Calculated properties

We ran r2SCAN+rVV10 on Rb4MgF6 in R-3c and found that its elastic shear modulus is 19 GPa and its Young's modulus of elasticity is 48 GPa.
When YCoGa5 in P4/mmm is calculated with DFT (r2SCAN), the elastic shear modulus is 62 GPa and the Young's modulus of elasticity is 153 GPa.
We ran DFT (r2SCAN) on cubic ordered In0.25Al0.75As in P-43m and found that its elastic shear modulus is 40 GPa and its Young's modulus of elasticity is 101 GPa.
We ran r2SCAN+U on triclinic Na4Ni5O10 in P-1 and found that its elastic shear modulus is 70 GPa and its Young's modulus of elasticity is 175 GPa.